Compound; Space group; Theory; Remark; Result; measured
Sr2Rh3PtAs4; P-4m2; DFT (r2SCAN); -; "number of electrons in occupied 4d states per Rh atom 8.4; centre of gravity of the occupied Rh 4d states with respect to the Fermi energy -2.69 eV; number of electrons in occupied 5d states per Pt atom 9.0; centre of gravity of the occupied Pt 5d states with respect to the Fermi energy -3.70 eV; number of electrons in occupied 4s states per As atom 1.7; centre of gravity of the occupied As 4s states with respect to the Fermi energy -11.80 eV"; -
CeCd3As3; Cmcm, no. 63; r2SCAN+rVV10; -; "conduction-band effective mass along a 3.7 m_0; effective electron mass in the b direction 6.8 m_0; electron effective mass me* along the c direction 21 m_0"; -
Ba7PS5; Cmcm; r2SCAN+rVV10; -; "avg. Bader charge (Ba) 1.35 e; avg. Bader charge (P) -1.94 e; avg. Bader charge (S) -1.48 e"; -
Y2PdAu; P4/mmm, no. 123; DFT (r2SCAN); -; "ε2 at 3 eV excluding the intraband (Drude) term 4.9; ε2 at 5 eV excluding the intraband (Drude) term 10"; -
Sr2(CN2)Cl2; C2/m; DFT (r2SCAN); -; elastic constant C46 2.2 GPa; -
Cs2PtICl3; Amm2, no. 38; r2SCAN+rVV10; -; "convex hull distance ΔE_hull 56 meV atom⁻¹; cohesive energy (E_coh) 3.37 eV/atom; density 4.37 g cm⁻³; DFT+SOC formation energy -1.491 eV/atom"; -
Ba3CoSb2O9; P-3m1, no. 164; r2SCAN+U; -; "in-plane electron effective mass m*ab 0.24 m_0; electron effective mass me* along the c direction 0.28 m_0"; -
Cr2Rh3Ir4; C2/m, no. 12; DFT (r2SCAN); -; "nearest-neighbour bond length d(Cr–Ir) 2.65 Å; nearest-neighbour spacing d(Rh–Rh) 2.66 Å; nearest-neighbour bond length d(Cr–Rh) 2.67 Å"; -
Li3VSiO4(CO3); P21/m, no. 11; r2SCAN+U shifted to the HSE06 gap; -; "direct absorption edge (α = 1 μm⁻¹) 3.43 eV; calculated absorption onset relative to the band gap 0.01 eV; direct absorption edge (α = 10 μm⁻¹) 5.57 eV; α_dir(589 nm) 0.00 per μm; ideal solar cell efficiency η (thickness L = 0.5 μm, direct absorption) 0.6 %"; -
copper(II) tantalate (CuTa2O6); P-1, no. 2; hybrid DFT (HSE06); -; calculated energy band gap 3.94 eV; CuTa2O6 (phase not stated): band gap 2.4 eV (approximate)
PaNp2O6; Immm, no. 71; r2SCAN+U; -; formation energy per atom -3.84 eV/atom; -
BaCo2Ge2; I4/mmm; DFT (r2SCAN); With all its spins parallel, the crystal lies 26 meV per spin above this order in r2SCAN, which is far less than in the model. So its spins don't follow the model, and none of these values can be relied on; ⟨μ_spin(Co)⟩ including induced moments 1.07 Bohr magnetons; -
NaBa4Ga2B8O18Br3; P42nm; DFT (r2SCAN); -; "average QTAIM atomic volume of Na 10.2 Å^3; average QTAIM atomic volume of Ba 24.9 Å^3; average QTAIM atomic volume of Ga 8.8 Å^3; average QTAIM atomic volume of B 1.4 Å^3; average QTAIM atomic volume of O 15.0 Å^3; average QTAIM atomic volume of Br 36.4 Å^3"; -
FeZrF6; P-1, no. 2; r2SCAN+U; -; "elastic constant C24 -15.4 GPa; elastic constant C25 5.5 GPa; elastic constant C26 2.5 GPa; elastic constant C34 1.0 GPa; elastic constant C35 2.1 GPa; elastic constant C36 1.4 GPa"; -
BiCuS2; Pnma; r2SCAN+rVV10; -; "B/G 2.29; speed of longitudinal sound waves 3.86 km/s; shear wave velocity 2.03 km/s; average speed of sound 2.27 km/s; Debye temperature 242 K; minimum lattice contribution to the thermal conductivity 0.57 W/(m·K)"; -
La3Zn2As6; C2/m, no. 12; DFT (r2SCAN); -; formation energy per atom -1.09 eV/atom; -
NbMnP; Pnma, no. 62; DFT (r2SCAN); -; "number of electrons in occupied 4d states per Nb atom 4.5; centre of gravity of the occupied Nb 4d states with respect to the Fermi energy -3.20 eV; number of electrons in occupied 3d states per Mn atom 5.8; centre of gravity of the occupied Mn 3d states with respect to the Fermi energy -2.51 eV; number of electrons in occupied 3p states per P atom 3.7; centre of gravity of the occupied P 3p states with respect to the Fermi energy -5.45 eV"; -
Ca2CrAsO6; P21/m, no. 11; r2SCAN+U; -; "magnitude of the As quadrupole coupling constant 93.0 MHz; frequency of the uppermost As NQR line 46.5 MHz"; -
Li4AuTl3; P4/mmm, no. 123; DFT (r2SCAN); -; "ε2 at 3 eV excluding the intraband (Drude) term 3.0; ε2 at 5 eV excluding the intraband (Drude) term 3.1"; -
BaAgAs; P63/mmc, no. 194; r2SCAN+rVV10; -; "basal-plane hole effective mass 0.14 m_0; hole eff. mass (c direction) 0.83 m_0"; -
Ti2RhPd; P4/mmm, no. 123; DFT (r2SCAN); -; "ε2 at 3 eV excluding the intraband (Drude) term 16; ε2 at 5 eV excluding the intraband (Drude) term 12"; -
Sc5N4; R-3m, no. 166; DFT (r2SCAN); -; "unscreened Drude plasma frequency ħω_p 2.42 eV; smallest principal Drude plasma energy ħω_p 1.29 eV; lowest plasmon frequency 12.80 eV; negative of the ratio of the real to the imaginary part of the permittivity at 633 nm 0.21; solar absorptivity of the opaque material 60 %; visible light transmission (VLT) through a 10 nm film 75 %"; -
VRh2Pd; P4/mmm, no. 123; DFT (r2SCAN); -; "principal EFG component Vzz at the V site -0.22 ×10²¹ V/m²; vanadium electric field gradient (EFG) asymmetry parameter 0.00; magnitude of the V quadrupole coupling constant 0.280 MHz; frequency of the uppermost V NQR line 0.060 MHz; principal EFG component Vzz at the Rh site -2.89 ×10²¹ V/m²; rhodium electric field gradient (EFG) asymmetry parameter 0.53"; -
La2RhPd3Ga4; P-4m2, no. 115; DFT (r2SCAN); -; electronic DOS at the Fermi energy 0.65 per eV per atom; -